Simulation summary

DFT (r2SCAN) gives Sc₅ZrCo₄ [P4/mmm] an average volume per atom of 17 Å3/atom.

DFT (r2SCAN) predicts that Sr₃Pt₄In₄ [Immm] has a shear modulus of elasticity of 20 GPa and a modulus of elasticity in tension of 55 GPa.

r²SCAN+rVV10 gives RbCuPdS₅ [P2₁/m] an E_form of -0.5 eV per atom.

DFT (r2SCAN) predicts that the (331) surface of ErAl2 [Fd-3m] has a work function φ of 3.5 eV.